cubic ScGa3N4 (Pm-3m) by r2SCAN -> magnetic moment 0.00 μ_B/atom
hexagonal LiNi2CuB2 (P6222) by PBEsol -> ΔEf -0.30 eV per atom